Calculated properties

| formula | space group | case | functional | remark | defect formation enthalpy ΔH$_{f}$ [eV] |
|---|---|---|---|---|---|
| TaVMoRu | P4mm | neutral V vacancy, 32-atom cell, from the pure elements | hybrid DFT (HSE06) | doubtful: it includes the strain energy of another functional's geometry | 4.16 |
| GaAl7As4Sb4 | R3 | neutral Al interstitial, 32-atom cell, from the pure elements | LAK | doubtful: it includes the strain energy of another functional's geometry | 2.48 |
| Bi4 Ca2 Ga1 | I4/mmm | neutral Bi-site vacancy, 28-atom cell, chemical potentials of the pure elements | hybrid DFT (HSE06) | doubtful: it includes the strain energy of another functional's geometry | 0.65 |
| Ge3 Ir1 Sr1 | I4mm | neutral Sr-site vacancy, 25-atom cell, chemical potentials of the pure elements | PET-OMat-S (machine-learned potential) | - | 3.28 |
| C4 Hf2 Sc1 Ta1 | P2/m | neutral Hf-site vacancy (site 1 of 2), 32-atom cell, chemical potentials of the pure elements | AM05 | doubtful: it includes the strain energy of another functional's geometry | 9.27 |
| As1 In4 Sb3 | Pm | neutral Sb-site vacancy (site 1 of 3), 32-atom cell, chemical potentials of the pure elements | DFT (PBEsol) | - | 2.12 |
| Pt5ZnAs | P4/mmm | neutral B interstitial, 28-atom cell, from the pure elements | optB88-vdW | doubtful: it includes the strain energy of another functional's geometry | 0.91 |
| Al1 N8 Sc7 | Pmmm | neutral Sc-site vacancy (site 4 of 4), 32-atom cell, chemical potentials of the pure elements | DFT (PBEsol) | - | 9.40 |
| C1 Ge5 Sn2 | Pm | neutral Sn self-interstitial, 32-atom cell, chemical potentials of the pure elements | DFT (r2SCAN) | - | 2.62 |
| Al2 Ni1 Ru2 | I4mm | neutral Ni on the Al site (14-fold site), 25-atom cell, chemical potentials of the pure elements | hybrid DFT (HSE06) | doubtful: it includes the strain energy of another functional's geometry | 2.06 |
| Co8Pt | I4/mmm | neutral O interstitial, 27-atom cell, Co-rich | r2SCAN+rVV10 | doubtful: it includes the strain energy of another functional's geometry | -0.69 |
| Bi1 Pt2 Sn1 | P$\bar{6}$m2 | neutral Bi on the Pt site, 32-atom cell, chemical potentials of the pure elements | DFT (PBEsol) | - | 2.53 |